AuSbTe₂ (space group Cmmm) was studied in DFT (PBEsol), where its density of electronic states g(E) within roughly 0.2 eV on either side of the Fermi level equals 0.472 states/eV per atom, its isotropic shear modulus μ (Hill approximation) equals 23.62 GPa, its E_Hill equals 64.08 GPa, its polycrystalline Poisson's ratio ν (Hill average) equals 0.356, its aggregate compressional wave velocity VP equals 3.406 km s⁻¹ and its transverse elastic wave velocity in the polycrystal equals 1.609 km s⁻¹. Within HISS, Ni₃AgSn₂Sb (nickel silver tin antimonide) (space group Cm) (-3% (100) biaxial strain) is found to have a density of electronic states g(E) within roughly 0.2 eV on either side of the Fermi level of 0.283 states/eV per atom, an energy difference ΔE with respect to the unstrained lattice of 14.72 meV per atom and an average in-plane normal stress (+ tensile, − compressive) of -4.289 GPa.